At the HISS level, W2VReS8 (space group Imm2) shows a calculated largest energy gap near the Fermi level of 1.022 eV and a calculated occupied-unoccupied gap of 1.022 eV.
At the HISS level, monoclinic Fe$_{2}$Ir (110) (space group C2/m) (7.9 Å film) (remark: doubtful: it includes the strain energy of another functional's geometry) shows a surface energy of 2.3 J/m^2.
At the HSE level, a lithium substitutional on gold in cubic Nb$_{6}$RuAu (space group Pm$\bar{3}$) (1 in 4) shows a DOS within ~0.4 eV of E$_{F}$ of 0.573 states/eV per atom.
According to optB88-vdW, Y5PtAu4 (space group P4/mmm) (remark: doubtful: it includes the strain energy of another functional's geometry) has an E$_{f}$ of -1.0 eV atom⁻¹.
At the GGA-PBEsol level, rhombohedral RuCo$_{3}$Cu (11$\bar{2}$0) (space group R3m) (5.1 Å film) shows a surface energy of 2.6 J/m^2.
At the r²SCAN level, monoclinic La$_{2}$Ir$_{2}$Pt$_{4}$Zn (space group C2/m) shows a DOS within ~0.4 eV of E$_{F}$ of 0.734 states/eV per atom and a formation energy referenced to the P$\bar{3}$m1 phases of La$_{2}$Pt$_{6}$Zn and La$_{2}$Ir$_{6}$Zn of 62.00 meV atom⁻¹.
According to r²SCAN, Fe4Pt5Ni (space group P4/mmm) (remark: without LO-TO splitting) has a highest optical phonon frequency at Γ of 259 cm^-1.
At the HSE level, orthorhombic MoW$_{2}$Ni$_{3}$P$_{3}$ (space group Amm2) shows an E$_{f}$ of -0.5 eV atom⁻¹.
According to HSE, the (100) surface of RbMgAgTe2 (space group I-4m2) (9.0 Å film) (remark: doubtful: the cells may differ in a second way, such as a distortion that only some of them made, so their differences needn't come from the stated change) has a calculated band gap E$_{g}$ of 2.2 eV.
According to HSE, tetragonal SrCuGaSi$_{2}$ (100) (space group I$\bar{4}$m2) (4.3 Å film) (remark: doubtful: it includes the strain energy of another functional's geometry) has a surface energy of 0.9 J/m^2.
In the lab, YScO3 (amorphous) shows a band gap of 6.0 eV (film). At the TASK level, rhombohedral YScO$_{3}$ (space group R3) shows a calculated largest energy gap near the Fermi level of 5.676 eV and a calculated occupied-unoccupied gap of 5.676 eV.
According to HSE, hexagonal VGe$_{2}$ (11$\bar{2}$0) (space group P6$_{2}$22) (8.7 Å film) has an E$_{vac}$ − E$_{F}$ of 4.3 eV.
According to WC, monoclinic K$_{2}$MgGeS$_{4}$ (100) (space group C2) (3.5 Å film) has a conduction band minimum below the vacuum level of 3.0 eV.
At the GGA-PBEsol level, Ga substituting for Zn in La2FeZnC (space group P4/mmm) (1 in 6) (remark: doubtful) shows an energy of substitution of -0.5 eV.
According to HISS, Nb3W9S16Cl2Te6 (space group P3) (close pair) has a DOS within ~0.4 eV of E$_{F}$ of 0.218 states/eV per atom.
At the MS-B86bl level, a neutral silver antisite on the platinum site (site 4 of 4) in tetragonal Y$_{2}$Pt$_{9}$Ag (space group P4/mmm) (24-atom cell, from the pure elements) (remark: doubtful: it includes the strain energy of another functional's geometry) shows a formation energy E$_{f}$ of 0.3 eV.
According to DFT-LDA, 2H-barium nickel trioxide has a calculated largest energy gap near the Fermi level of 1.034 eV and a calculated occupied-unoccupied gap of 1.034 eV.
At the HISS level, a film with its surfaces parallel to the (010) planes of CdGeN$_{2}$ (about 14 Å thick (on the ordered crystal's own axes), with Hg for the outermost Cd) shows an ionization energy of 6.9 eV.
At the MACE-MPA-0 (machine-learned potential) level, orthorhombic LaAu$_{2}$ZnAl (space group F222) shows a bulk modulus K of 80 GPa.
At the MS0 level, orthorhombic Sr$_{3}$Zn$_{2}$Sn$_{2}$ (space group Immm) shows a DOS within ~0.4 eV of E$_{F}$ of 0.473 states/eV per atom.
According to HSE, orthorhombic Ca$_{3}$FeN$_{3}$ (010) (space group Cmcm) (9.9 Å film) has a conduction band minimum below the vacuum level of 1.7 eV.
According to HISS, cubic MgZrPdZn (110) (space group F$\bar{4}$3m) (18.3 Å film) has a calculated band gap E$_{g}$ of 0.0 eV.
At the r²SCAN level, a magnesium substitutional on molybdenum (site 1 of 2) in trigonal MoN (space group P31c) (1 in 24) (remark: doubtful: a reported test of magnetic order or of stability may not show what is said of it) shows an avg. dopant–NN distance (6 neighbors) of 2.153 Å.
At the vdW-DF-C09 level, a neutral La vacancy (next to 3 Pd and 4 Pt) in La4PtPd3 (space group Pmm2) (32-atom cell, from the pure elements) (remark: doubtful: it includes the strain energy of another functional's geometry) shows a formation energy E$_{f}$ of 3.7 eV.
At the GW (G0W0@r2SCAN) level, a neutral tungsten monovacancy in monoclinic CaWO$_{4}$ (space group C2/c) (24-atom cell) shows a calculated occupied-unoccupied gap of 3.369 eV.
According to HSE, tetragonal MnZnGa$_{2}$ (space group P4/mmm) has a DOS within ~0.4 eV of E$_{F}$ of 0.218 states/eV per atom and a maximum site-projected spin moment of 4.138 Bohr magnetons.
At the r²SCAN level, a barium substitutional on lanthanum in hexagonal LaRh$_{3}$Ga$_{2}$ (space group P6/mmm) (1 in 6) shows a DOS within ~0.4 eV of E$_{F}$ of 0.473 states/eV per atom.
According to r2SCAN+rVV10, a vanadium substitutional on manganese in trigonal MnTe$_{2}$ (space group P$\bar{3}$m1) (1 in 9) (remark: doubtful: it includes the strain energy of another functional's geometry) has an energy of substitution of -0.1 eV.
According to MS2, orthorhombic Al$_{5}$P$_{2}$AsSb$_{2}$ (100) (space group Imm2) (8.2 Å film) has a conduction band minimum below the vacuum level of 4.1 eV.
At the r²SCAN level, a neutral O interstitial in Ga₂MnWO₈ (space group Cmmm, No. 65) (24-atom simulation cell) shows a maximum displacement of a host atom from its unrelaxed position of 0.784 Å.
At the mTASK level, monoclinic Mg$_{2}$Pd$_{3}$As$_{2}$ (100) (space group C2/m) (9.5 Å film) shows an E$_{vac}$ − E$_{F}$ of 4.2 eV.
According to MACE-MPA-0+D3(BJ) (machine-learned potential), a neutral lanthanum monovacancy in orthorhombic LaAsS (space group Pnma) (48-atom cell, from the pure elements) has a formation energy E$_{f}$ of 6.7 eV.